First-principles data

DFT-PBEsol run on PdPtSi4 [Fdd2, orthorhombic] finished: energy of mixing ΔE_mix (reference states: PtSi2 and PdSi2, both in space group Pnnm) = -1.169 meV/atom